Simulation summary

formula	symmetry	case	functional	remark	mean distance to the closest neighbouring atom [Å]	height difference between the highest and lowest nuclei in the film [Å]	closest atom–atom distance [Å]
(110)-oriented tetragonal VCo$_{8}$ surface	#139	5.2 Å thick film	PBEsol	doubtful	2.402	3.416	2.382